isolated neutral Mo–Os atom pair, energies in the center-of-mass system, collision at zero impact parameter, lowest state found
functional: scalar-relativistic MP2
remark: not checked against measurements; less sure, as one determinant describes the pair poorly
distance of closest approach (at 300 eV): 0.944 Å